Relaxed structures from a DFT study of these cases:
- tetrakis(dimethylamido)hafnium adsorbed on a full inhibitor layer of isopropanol (bound by iPrOH → C3H7O* + ½ H2; 3.4 per nm²) on bare Cu(111)
- the reaction [C3H7O]* + Hf(NMe2)4 → NMe2* + [C3H7O]Hf(NMe2)3 (Hf(NMe2)4 = tetrakis(dimethylamido)hafnium) at a full inhibitor layer of isopropanol (bound by iPrOH → C3H7O* + ½ H2; 3.4 per nm²) on bare Cu(111)
- the reaction Hf(NMe2)4 → C8H23HfN4* + H* (by C-H scission; Hf(NMe2)4 = tetrakis(dimethylamido)hafnium) at a full inhibitor layer of isopropanol (bound by iPrOH → C3H7O* + ½ H2; 3.4 per nm²) on bare Cu(111)
- the reaction Hf(NMe2)4 → Hf(NMe2)3* + NMe2* (Hf(NMe2)4 = tetrakis(dimethylamido)hafnium) at a full inhibitor layer of isopropanol (bound by iPrOH → C3H7O* + ½ H2; 3.4 per nm²) on bare Cu(111)
- tetrakis(dimethylamido)hafnium adsorbed on a full inhibitor layer of isopropanol (bound by iPrOH → C3H7O* + ½ H2; 3.4 per nm²), less one molecule per cell, on bare Cu(111)
- the reaction [C3H7O]* + Hf(NMe2)4 → NMe2* + [C3H7O]Hf(NMe2)3 (Hf(NMe2)4 = tetrakis(dimethylamido)hafnium) at a full inhibitor layer of isopropanol (bound by iPrOH → C3H7O* + ½ H2; 3.4 per nm²), less one molecule per cell, on bare Cu(111)
- the reaction Hf(NMe2)4 → Hf(NMe2)3* + NMe2* (Hf(NMe2)4 = tetrakis(dimethylamido)hafnium) at a full inhibitor layer of isopropanol (bound by iPrOH → C3H7O* + ½ H2; 3.4 per nm²), less one molecule per cell, on bare Cu(111)

They can include metastable forms and reference structures, such as a clean host or a free molecule. Learned potentials proposed many of the starting structures, and made any amorphous part.

A slab (C20Cu108H52HfN4O4), relaxed in r2SCAN+rVV10 with the first 54 atoms held:
189
Lattice="13.0813 0 0 -6.5407 11.3288 0 0 0 27.5" pbc="T T F"
Cu 2.907 0 6
Cu 7.267 0 6
Cu 11.628 0 6
Cu 0.727 1.259 6
Cu 5.087 1.259 6
Cu 9.448 1.259 6
Cu -1.454 2.518 6
Cu 2.907 2.518 6
Cu 7.267 2.518 6
Cu 0.727 3.776 6
Cu 5.087 3.776 6
Cu 9.448 3.776 6
Cu -1.454 5.035 6
Cu 2.907 5.035 6
Cu 7.267 5.035 6
Cu -3.634 6.294 6
Cu 0.727 6.294 6
Cu 5.087 6.294 6
Cu -1.454 7.553 6
Cu 2.907 7.553 6
Cu 7.267 7.553 6
Cu -3.634 8.811 6
Cu 0.727 8.811 6
Cu 5.087 8.811 6
Cu -5.814 10.07 6
Cu -1.453 10.07 6
Cu 2.907 10.07 6
Cu 1.454 0 8.055
Cu 5.814 0 8.055
Cu 10.174 0 8.055
Cu -0.727 1.259 8.055
Cu 3.634 1.259 8.055
Cu 7.994 1.259 8.055
Cu 1.454 2.518 8.055
Cu 5.814 2.518 8.055
Cu 10.174 2.518 8.055
Cu -0.727 3.776 8.055
Cu 3.634 3.776 8.055
Cu 7.994 3.776 8.055
Cu -2.907 5.035 8.055
Cu 1.454 5.035 8.055
Cu 5.814 5.035 8.055
Cu -0.727 6.294 8.055
Cu 3.634 6.294 8.055
Cu 7.994 6.294 8.055
Cu -2.907 7.553 8.055
Cu 1.454 7.553 8.055
Cu 5.814 7.553 8.055
Cu -5.087 8.811 8.055
Cu -0.727 8.811 8.055
Cu 3.634 8.811 8.055
Cu -2.907 10.07 8.055
Cu 1.454 10.07 8.055
Cu 5.814 10.07 8.055
Cu 13.064 0.001 10.125
Cu 2.169 1.246 10.089
Cu 10.906 1.233 10.089
Cu 6.54 1.252 10.09
Cu 0.003 2.519 10.099
Cu 4.343 2.481 10.125
Cu 8.729 2.515 10.073
Cu 2.155 3.745 10.093
Cu -2.178 3.787 10.082
Cu 6.548 3.777 10.088
Cu 4.361 5.036 10.07
Cu 8.715 5.033 10.116
Cu -2.185 6.286 10.071
Cu 2.155 6.292 10.106
Cu 6.54 6.275 10.1
Cu -0.017 7.523 10.106
Cu 4.339 7.542 10.15
Cu 8.705 7.529 10.104
Cu -2.162 8.797 10.135
Cu 2.187 8.799 10.107
Cu 6.519 8.771 10.112
Cu -4.362 10.042 10.06
Cu -0.016 10.082 10.098
Cu 4.364 10.055 10.097
Cu -2.172 11.31 10.1
Cu 2.161 11.309 10.125
Cu 0.013 5.034 10.171
Cu 2.929 4.963 12.021
Cu 0.674 8.827 12.025
Cu -3.653 11.268 12.044
Cu 0.695 1.209 12.139
Cu 5.087 1.268 12.149
Cu 9.443 1.304 12.086
Cu 7.303 2.53 12.093
Cu 11.597 2.535 12.071
Cu 5.098 3.731 12.081
Cu 9.47 3.788 12.148
Cu 5.043 6.239 12.134
Cu -3.646 8.768 12.124
Cu 7.285 10.033 12.071
Cu 2.873 10.062 12.136
Cu 7.321 0.028 12.185
Cu 11.628 0.043 12.191
Cu 2.949 2.479 12.176
Cu 0.68 3.802 12.207
Cu 7.31 4.969 12.179
Cu -1.463 5.058 12.185
Cu -3.595 6.272 12.154
Cu -1.494 7.501 12.229
Cu 2.913 7.506 12.197
Cu 7.303 7.568 12.187
Cu 5.095 8.799 12.174
Cu -1.521 9.982 12.216
Cu 0.691 6.303 12.289
O 6.499 6.253 13.495
O -0.745 11.283 13.546
O 1.49 2.372 13.586
O 4.283 10.144 13.59
N 1.893 6.981 13.79
H 1.09 8.927 14.035
H 2.835 5.112 14.105
H 10.836 2.296 14.345
H 2.737 0.146 14.391
H -3.612 8.852 14.475
H -5.538 11.232 14.477
C 1.316 8.023 14.621
H 6.061 2.233 14.749
H -0.946 3.408 14.703
C 2.249 5.866 14.652
H 1.95 10.756 14.672
H 9.515 0.845 14.826
C 5.477 0.193 14.922
C 1.638 1.916 14.932
H 8.44 3.052 14.93
Hf -2.128 5.928 14.874
C 6.387 6.263 14.916
H 4.545 7.344 14.913
H 5.98 8.361 14.884
C 1.837 0.415 14.957
H 4.411 0.425 14.963
H 3.679 2.578 14.992
H 6.37 4.126 15.02
H 4.767 4.856 14.991
H 1.357 5.369 15.041
C 4.033 10.305 14.987
C 11.179 3.033 15.093
H 0.387 7.694 15.091
H 12.064 0.499 15.204
C 2.808 11.164 15.207
N 10.225 4.1 15.255
H 7.407 6.362 15.304
C 5.554 7.456 15.318
H -1.294 9.421 15.262
C 6.234 1.397 15.429
C 5.779 4.961 15.386
H 2.012 8.325 15.42
H 3.836 9.308 15.396
H 7.303 1.199 15.465
H 0.701 2.142 15.462
H 2.86 6.195 15.509
C -3.929 8.52 15.469
H 8.054 8.562 15.498
C 2.785 2.638 15.619
C 8.944 3.631 15.716
H 6.094 10.219 15.653
C 5.241 10.893 15.69
H 2.554 3.688 15.786
N -3.435 7.194 15.758
C -0.83 10.279 15.752
H 0.232 10.074 15.886
H 1.943 0.043 15.979
H 11.365 2.507 16.04
H 8.303 4.471 15.976
H -3.552 9.244 16.206
H 2.562 11.23 16.271
H 5.894 1.684 16.428
H 0.046 4.02 16.366
N -0.723 5.995 16.39
H 5.496 7.571 16.405
H 5.736 4.911 16.478
H 3.006 2.181 16.588
H 9.049 2.984 16.6
H -1.28 10.4 16.742
H 5.013 11.1 16.739
H -1.192 7.986 16.918
C -0.031 4.886 17.019
C -3.791 6.815 17.12
H 8.199 6.744 17.241
H 0.994 5.171 17.298
C -0.603 7.143 17.274
H -3.359 5.848 17.391
H 0.443 7.474 17.358
H -3.429 7.559 17.843
H -0.539 4.571 17.944
H -0.942 6.892 18.29

A slab (C20Cu108H52HfN4O4), relaxed in r2SCAN+rVV10 with the first 54 atoms held:
189
Lattice="13.0813 0 0 -6.5407 11.3288 0 0 0 27.5" pbc="T T F"
Cu 2.907 0 6
Cu 7.267 0 6
Cu 11.628 0 6
Cu 0.727 1.259 6
Cu 5.087 1.259 6
Cu 9.448 1.259 6
Cu -1.454 2.518 6
Cu 2.907 2.518 6
Cu 7.267 2.518 6
Cu 0.727 3.776 6
Cu 5.087 3.776 6
Cu 9.448 3.776 6
Cu -1.454 5.035 6
Cu 2.907 5.035 6
Cu 7.267 5.035 6
Cu -3.634 6.294 6
Cu 0.727 6.294 6
Cu 5.087 6.294 6
Cu -1.454 7.553 6
Cu 2.907 7.553 6
Cu 7.267 7.553 6
Cu -3.634 8.811 6
Cu 0.727 8.811 6
Cu 5.087 8.811 6
Cu -5.814 10.07 6
Cu -1.453 10.07 6
Cu 2.907 10.07 6
Cu 1.454 0 8.055
Cu 5.814 0 8.055
Cu 10.174 0 8.055
Cu -0.727 1.259 8.055
Cu 3.634 1.259 8.055
Cu 7.994 1.259 8.055
Cu 1.454 2.518 8.055
Cu 5.814 2.518 8.055
Cu 10.174 2.518 8.055
Cu -0.727 3.776 8.055
Cu 3.634 3.776 8.055
Cu 7.994 3.776 8.055
Cu -2.907 5.035 8.055
Cu 1.454 5.035 8.055
Cu 5.814 5.035 8.055
Cu -0.727 6.294 8.055
Cu 3.634 6.294 8.055
Cu 7.994 6.294 8.055
Cu -2.907 7.553 8.055
Cu 1.454 7.553 8.055
Cu 5.814 7.553 8.055
Cu -5.087 8.811 8.055
Cu -0.727 8.811 8.055
Cu 3.634 8.811 8.055
Cu -2.907 10.07 8.055
Cu 1.454 10.07 8.055
Cu 5.814 10.07 8.055
Cu 2.166 1.243 10.091
Cu 6.53 1.247 10.092
Cu 10.902 1.224 10.101
Cu -0.002 2.504 10.095
Cu 8.728 2.517 10.081
Cu 2.155 3.741 10.09
Cu 6.53 3.765 10.091
Cu 10.902 3.772 10.087
Cu 4.367 5.018 10.091
Cu 8.713 5.018 10.12
Cu -2.183 6.268 10.074
Cu 2.157 6.284 10.097
Cu 6.527 6.261 10.094
Cu -0.019 7.523 10.092
Cu 8.726 7.51 10.076
Cu -2.173 8.792 10.115
Cu 2.183 8.794 10.099
Cu 6.515 8.778 10.078
Cu -4.369 10.032 10.063
Cu -0.025 10.085 10.09
Cu 4.35 10.052 10.087
Cu -2.19 11.312 10.087
Cu 2.153 11.305 10.128
Cu 6.519 11.315 10.126
Cu 4.353 2.5 10.164
Cu -0.002 5.027 10.166
Cu 4.337 7.518 10.156
Cu 2.915 4.978 12.018
Cu 0.664 8.838 12.006
Cu 9.44 1.292 12.103
Cu 7.314 2.51 12.074
Cu 11.59 2.524 12.09
Cu 7.345 5.018 12.148
Cu 7.291 7.537 12.068
Cu -3.664 8.754 12.113
Cu 5.124 8.773 12.131
Cu 7.283 10.019 12.086
Cu 2.856 10.079 12.137
Cu -3.677 11.257 12.057
Cu 7.304 0.032 12.208
Cu 11.624 0.024 12.203
Cu 0.686 1.175 12.153
Cu 5.073 1.231 12.154
Cu 2.951 2.47 12.186
Cu 5.087 3.708 12.179
Cu 0.669 3.803 12.178
Cu 9.477 3.789 12.187
Cu -1.483 5.038 12.224
Cu -3.607 6.262 12.18
Cu 0.686 6.296 12.236
Cu 5.083 6.314 12.194
Cu -1.508 7.496 12.162
Cu 2.896 7.505 12.195
Cu -1.541 9.973 12.166
O 1.421 2.464 13.503
O 5.882 5.002 13.531
O 4.29 9.964 13.527
O -0.819 11.2 13.557
N 1.763 7.08 13.764
H 1.097 9.1 13.905
H 2.778 5.294 14.216
H 8.298 7.507 14.33
H 11.037 2.671 14.511
C 1.087 8.15 14.479
H -3.189 10.52 14.605
H 7.082 2.828 14.652
C 2.141 6.039 14.711
H 0.042 7.917 14.707
H 6.119 8.512 14.696
H -0.388 1.048 14.798
H 3.673 8.538 14.844
C 5.311 0.037 14.921
C 1.217 2.487 14.918
H 5.325 2.938 14.875
C 6.29 4.824 14.896
Hf -2.478 5.568 14.944
C 4.228 9.486 14.874
H 4.906 1.049 15.01
H 9.507 1.923 14.953
H 7.311 5.217 14.986
H 0.566 3.345 15.125
H 1.266 5.522 15.126
H -1.985 9.349 15.146
H 1.201 0.36 15.153
C 6.285 3.343 15.2
H 3.089 3.511 15.217
C 10.3 2.591 15.322
C -2.328 10.382 15.269
H 2.569 10.791 15.264
C 0.538 1.207 15.356
C 8.403 7.678 15.409
H 1.601 8.387 15.423
C 5.627 9.218 15.368
H 6.21 10.139 15.375
H 7.295 0.6 15.53
H 3.148 1.768 15.495
H 2.724 6.463 15.542
H 5.184 6.588 15.45
C 2.542 2.666 15.629
H -4.551 8.761 15.553
N 9.783 3.885 15.697
C 3.499 10.485 15.741
C 5.373 5.585 15.832
H 10.662 0.038 15.889
H 4.418 5.069 15.942
H 7.467 7.384 15.895
H 0.349 10.236 15.871
C -0.041 11.255 15.853
N -3.572 6.928 15.96
H 10.789 2.096 16.175
H 6.402 3.145 16.267
N -0.966 5.623 16.337
H -2.66 10.525 16.302
H 0.31 1.223 16.426
H 5.618 8.799 16.377
H -0.908 7.731 16.511
H 2.397 2.826 16.7
H -0.889 3.552 16.743
H 3.268 10.06 16.722
H 5.828 5.666 16.824
H 6.209 0.197 16.871
C 9.05 3.794 16.945
H 0.624 6.916 16.882
H 8.402 2.91 16.952
C -0.468 6.838 16.957
C -0.531 4.498 17.142
H 8.431 4.676 17.104
H 0.567 4.448 17.198
C -3.53 7.147 17.395
H -3.246 8.183 17.633
H 9.735 3.694 17.802
H 8.558 6.978 17.836
H -2.829 6.473 17.883
H -0.714 6.848 18.029
H -0.894 4.593 18.178

A slab (C20Cu108H52HfN4O4), relaxed in r2SCAN+rVV10 with the first 54 atoms held:
189
Lattice="13.0813 0 0 -6.5407 11.3288 0 0 0 27.5" pbc="T T F"
Cu 2.907 0 6
Cu 7.267 0 6
Cu 11.628 0 6
Cu 0.727 1.259 6
Cu 5.087 1.259 6
Cu 9.448 1.259 6
Cu -1.454 2.518 6
Cu 2.907 2.518 6
Cu 7.267 2.518 6
Cu 0.727 3.776 6
Cu 5.087 3.776 6
Cu 9.448 3.776 6
Cu -1.454 5.035 6
Cu 2.907 5.035 6
Cu 7.267 5.035 6
Cu -3.634 6.294 6
Cu 0.727 6.294 6
Cu 5.087 6.294 6
Cu -1.454 7.553 6
Cu 2.907 7.553 6
Cu 7.267 7.553 6
Cu -3.634 8.811 6
Cu 0.727 8.811 6
Cu 5.087 8.811 6
Cu -5.814 10.07 6
Cu -1.453 10.07 6
Cu 2.907 10.07 6
Cu 1.454 0 8.055
Cu 5.814 0 8.055
Cu 10.174 0 8.055
Cu -0.727 1.259 8.055
Cu 3.634 1.259 8.055
Cu 7.994 1.259 8.055
Cu 1.454 2.518 8.055
Cu 5.814 2.518 8.055
Cu 10.174 2.518 8.055
Cu -0.727 3.776 8.055
Cu 3.634 3.776 8.055
Cu 7.994 3.776 8.055
Cu -2.907 5.035 8.055
Cu 1.454 5.035 8.055
Cu 5.814 5.035 8.055
Cu -0.727 6.294 8.055
Cu 3.634 6.294 8.055
Cu 7.994 6.294 8.055
Cu -2.907 7.553 8.055
Cu 1.454 7.553 8.055
Cu 5.814 7.553 8.055
Cu -5.087 8.811 8.055
Cu -0.727 8.811 8.055
Cu 3.634 8.811 8.055
Cu -2.907 10.07 8.055
Cu 1.454 10.07 8.055
Cu 5.814 10.07 8.055
Cu 2.167 1.247 10.079
Cu 10.896 1.229 10.096
Cu 6.525 1.25 10.081
Cu -0.001 2.528 10.11
Cu 4.354 2.505 10.081
Cu 8.705 2.5 10.075
Cu 2.169 3.765 10.107
Cu 6.545 3.785 10.113
Cu 10.889 3.762 10.066
Cu 0.013 5.035 10.142
Cu 4.333 5.022 10.102
Cu 8.714 5.034 10.109
Cu -2.192 6.299 10.131
Cu 2.137 6.272 10.147
Cu 6.554 6.28 10.104
Cu 0.001 7.513 10.147
Cu 4.364 7.549 10.095
Cu 8.716 7.54 10.104
Cu -2.165 8.778 10.117
Cu 2.185 8.809 10.094
Cu 6.529 8.783 10.136
Cu -4.363 10.059 10.074
Cu -0.018 10.059 10.074
Cu 4.353 10.058 10.111
Cu -2.19 11.319 10.084
Cu 2.176 11.304 10.107
Cu 6.516 11.317 10.09
Cu 7.237 0.011 12.117
Cu 0.735 1.229 12.11
Cu 5.077 1.247 12.145
Cu 9.411 1.268 12.106
Cu 2.923 2.463 12.101
Cu 7.247 2.482 12.126
Cu 11.602 2.489 12.118
Cu 5.08 3.731 12.116
Cu 9.435 3.716 12.098
Cu -1.504 4.952 12.062
Cu 5.069 6.274 12.086
Cu 2.897 7.544 12.086
Cu -3.618 8.843 12.1
Cu 0.742 8.868 12.065
Cu -5.779 10.074 12.094
Cu -1.466 10.103 12.115
Cu -3.634 11.327 12.124
Cu 11.66 0.043 12.17
Cu 0.675 3.68 12.183
Cu 7.219 4.942 12.189
Cu 2.967 5.019 12.166
Cu -3.59 6.281 12.159
Cu -1.47 7.603 12.24
Cu 7.25 7.603 12.182
Cu 5.085 8.753 12.189
Cu 2.854 10.085 12.194
Cu 0.676 6.354 12.436
O 7.982 6.264 13.494
O 4.386 10.102 13.522
O 1.586 4.77 13.559
N -0.587 7.085 13.912
H -1.64 5.262 14.206
H 0.51 8.877 14.196
H 5.179 1.121 14.692
H 3.906 4.281 14.843
C -1.329 6.161 14.761
C -0.015 8.108 14.78
H -5.375 9.613 14.758
H -4.016 10.74 14.763
H 2.117 2.458 14.863
H 5.821 5.758 14.941
C 7.908 6.238 14.925
H 0.713 11.159 14.932
H 9.833 0.641 15.046
H 11.582 0.912 14.983
H 0.416 2.915 15.046
C 1.782 4.585 14.966
H 3.421 5.976 15.006
H 6.152 7.498 14.965
C 4.456 10.165 14.951
H 7.58 1.552 15.144
H 7.707 4.106 15.053
H 9.384 4.662 15.071
H 3.546 8.223 15.117
H -2.234 6.633 15.168
H 5.461 9.831 15.234
H -5.631 11.307 15.222
C 3.202 4.958 15.336
C 6.481 6.529 15.35
H 8.572 7.033 15.298
H 2.42 9.576 15.314
C -4.926 10.463 15.307
C 10.8 0.271 15.4
C 1.435 3.161 15.356
C 8.377 4.887 15.428
H -0.787 8.623 15.37
H 1.098 5.274 15.475
H 0.717 7.672 15.477
C 3.428 9.223 15.542
C 7.072 0.689 15.585
H -0.729 5.821 15.618
C 5.585 0.949 15.707
H 5.738 3.064 16.135
O -1.601 11.141 16.232
H 1.517 3.026 16.439
H 3.357 4.898 16.417
H 6.385 6.529 16.439
H 10.825 0.348 16.49
H 8.377 4.854 16.521
H 7.507 0.484 16.568
C 5.285 2.167 16.564
H 4.207 2.329 16.633
H 3.537 9.157 16.628
N -4.622 10.136 16.68
H 6.751 8.952 17.092
C 7.283 9.839 17.467
Hf -2.759 10.237 17.481
H 6.569 10.677 17.459
H 5.678 2.021 17.575
H -2.536 6.385 17.561
H -0.253 7.359 17.696
H -3.916 7.4 18.007
N -2.07 8.398 18.027
H -0.079 9.071 18.099
H 2.336 1.348 18.217
C -2.862 7.204 18.222
C -0.669 8.172 18.31
H -5.525 9.648 18.51
C 2.801 1.194 19.196
N -2.981 11.289 19.213
H -2.791 6.833 19.256
H 3.431 2.072 19.407
H -0.504 7.902 19.364
H 1.994 1.181 19.945
H -1.849 10.092 20.51
C -2.396 11.038 20.51
H 4.845 0.507 20.805
H -3.165 10.982 21.297

A molecule (C9H25HfN3O), relaxed in r2SCAN+rVV10:
39
C9H25HfN3O
C 2.28 0.813 -2.588
C 1.438 1.821 -1.821
C 2.289 2.709 -0.925
O 0.478 1.149 -1.05
H 3.008 1.314 -3.229
H 2.821 0.171 -1.887
H 1.645 0.182 -3.21
H 0.905 2.457 -2.543
H 1.658 3.406 -0.372
H 2.837 2.096 -0.206
H 3.009 3.282 -1.512
Hf -0.394 -0.099 0.144
C -0.225 0.241 3.304
N 0.378 -0.016 2.017
C 1.82 -0.135 2.101
H -0.018 -0.572 4.015
H 0.157 1.169 3.756
H -1.307 0.333 3.203
H 2.253 -0.333 1.112
H 2.123 -0.965 2.756
H 2.292 0.781 2.487
C -3.516 -0.578 0.146
N -2.38 0.307 0.263
C -2.78 1.696 0.378
H -4.139 -0.328 -0.727
H -4.166 -0.52 1.032
H -3.184 -1.612 0.04
H -1.903 2.349 0.444
H -3.371 2.027 -0.488
H -3.387 1.87 1.279
C 0.332 -3.189 0.18
N -0.168 -2.013 -0.492
C -0.48 -2.268 -1.885
H 0.568 -2.96 1.221
H -0.407 -4.004 0.173
H 1.243 -3.578 -0.301
H -0.844 -1.358 -2.376
H 0.4 -2.615 -2.448
H -1.264 -3.032 -1.993
